Computed values

crystal & case & theory & remark & quadrupole interaction constant C_Q of the ⁷¹Ga nucleus [MHz] & electric field gradient asymmetry parameter \\
\hline
low-density amorphous InGaZnO$_{4}$ (4.75 g/cm³) & Ga atom (bonded to 5 O; to 4 O without the defect; 2.75 Å from the defect) at an O vacancy (charge +2; the missing O was bonded to 1 In and 2 Ga; nearest metals In at 2.0 Å, Ga at 2.7 Å, Ga at 3.0 Å, Ga at 3.2 Å and Ga at 3.7 Å) & r2SCAN meta-GGA & such values missed their lab check; a learned potential made the glass; includes a lasting rearrangement of the glass & -15.0 & 0.89 \\